Computed values

Zn6P3IBr2 (space group P31m)
functional: r2SCAN meta-GGA
ΔE_mix vs. P3m1 Zn2PI and P3m1 Zn2PBr: -2.968 meV/atom